ScSi (Cmcm), 0.2 at.% excess Si by RPBE + dilute-defect thermodynamics (remark: the same calculation in r2SCAN missed its lab check on diffusion in compounds; a lower path may exist) → effective activation energy at 300 °C of diffusion by the Si vacancy, formation plus migration (along a) 6.91 eV, effective activation energy at 300 °C of diffusion by the Si antisite-vacancy pair, formation plus migration (along a) 2.00 eV, effective activation energy at 300 °C of diffusion by the divacancy, formation plus migration (along a) 4.95 eV